DFT results

Q: What does r2SCAN give for an O atom (bonded to 1 In and 2 Ga; 2.60 Å from the defect) at interstitial H (charge -1; as H on metal; nearest metals Ga at 1.5 Å, In at 2.3 Å, Ga at 2.3 Å, Ga at 3.5 Å and Ga at 3.5 Å) in non-crystalline In-Ga oxide of metal composition In:Ga = 1:5 (remark: such values missed their lab check; a learned potential made the glass; usually not the lowest form at this charge; includes a lasting rearrangement of the glass)?
A: The quadrupole coupling C_Q of ¹⁷O is 5.45 MHz and the field-gradient asymmetry η is 0.11.

Task: estimate the r2SCAN+rVV10//rev-vdW-DF2 result for the reaction Ni(EtCp)2* → Ni(cyclo[C(CHCH3)CHCHCHCH])(EtCp)* + H* on Al/Ni-terminated NiAl(110) precovered with 1.8 CH3CH(CH2)CH3 per nm² (cell cross-section 1.64 nm^2) (remark: the same calculation in rev-vdW-DF2 missed its lab check on clean surfaces' barriers).
Answer: activation barrier from the adsorbed reactant 0.84 eV

Q: What does DD-RSH-CAM give for substitutional lanthanum on the lead site in galena (lead sulfide) [#225]?
A: The distance from the La atom to its nearest neighbour, S (charge +1) is 2.89 Å and the displacement of the La atom from the lattice site (charge +1) is 0.01 Å.

Task: estimate the r2SCAN-D4//ωB97X-D3(BJ) result for the vapor-phase conversion of RhCl(CO) into RhHClF(CO) via HF oxidative addition (remark: the same calculation in ωB97M-V missed its lab check on transition metals' reaction enthalpies).
Answer: reaction enthalpy at 298 K -58.6 kJ/mol